Crystal, Symmetry, System, Theory, Remark, Result
V, "Im3̄m, no. 229", "Fᵢ, at 1 bar F₂, assuming no compound formation", PBEsol on rescaled r²SCAN geometries, "not checked against measurements; run without spin, though r2SCAN would give the crystal moments; beyond the dilute limit, so only a formal value", "log₁₀ ceq (dissolved F atoms per host atom, T = 100 °C) 23.3; log₁₀ ceq (dissolved F atoms per host atom, T = 400 °C) 11.2; log₁₀ ceq (dissolved F atoms per host atom, T = 800 °C) 5.6"
AlN, "F4̄3m, no. 216", "(110) cleavage, both surfaces Al–N terminated, initial interplanar distance 1.54 Å at the cleavage plane", PBEsol on rescaled r²SCAN geometries, not checked against measurements, "relaxed work of separation W_sep in the 1×1 surface cell (both surfaces combined) 4.87 J m⁻²; rigid decohesion energy (sum over both surfaces, no relaxation) 5.97 J m⁻²; rigid-block cohesive strength estimated at the separation of maximum traction in r2SCAN 43.3 GPa"
"TiO₂:Pb,F (α-PbO₂ structure, 1 Pb_Ti and 2 F_O per cell of 16 f.u.)", -, "lowest-energy configuration found, zero stress, space group P1", r²SCAN+rVV10, not checked against measurements; the α-PbO2-type cell is partly reconstructed; the α-PbO2-type cell's phonons weren't tested, ⟨Ti–X⟩ bond length 1.936 Å; effective CN of Ti atoms 5.3; ⟨Pb–X⟩ bond length 2.357 Å; effective CN of Pb atoms 6.2
gas-phase abstraction pathway from RhH(CO)₄ + CF₃ to Rh(CO)₄ + CHF₃, -, -, transition-state theory with Eckart tunneling on ωB97M-V//ωB97X-D3(BJ), "not checked against measurements; overstated, as the saddle lies below the reactants", log10 of the per-collision reaction probability at 100 °C in the high-pressure limit -4.1; log10 of the per-collision reaction probability at 200 °C in the high-pressure limit -4.2; log10 of the per-collision reaction probability at 300 °C in the high-pressure limit -4.4; log10 of the per-collision reaction probability at 400 °C in the high-pressure limit -4.4